[LAK] cubic RaTe in #225: calculated band gap = 2.30 eV
[HSE06 hybrid DFT] Au4AgSn, (010) film, about 13 Å thick (on the ordered crystal's own axes): calculated band gap = 0.00 eV
[HSE06 hybrid DFT] monoclinic CsHF2 in #12: calculated band gap = 8.13 eV
[HSE06 hybrid DFT] Ni5In3Sn2 in Cmcm, (110) surface, 7.9 Å film: calculated band gap = 0.00 eV
[rMS-RPBEl] cubic MgZrPtPd in #216: calculated band gap = 0.00 eV
[optB88-vdW] monoclinic WMoS2Te2 in #10, isolated sheet, 3 monolayers: calculated band gap = 0.39 eV
[HSE06 hybrid DFT] monoclinic Sr5Si4 in #12, (010) surface, slab thickness = 4.8 Å: calculated band gap = 0.00 eV
[HSE06 hybrid DFT] tetragonal Ag2CdSiTe4 in #121, (100) surface, slab thickness = 6.3 Å: calculated band gap = 2.25 eV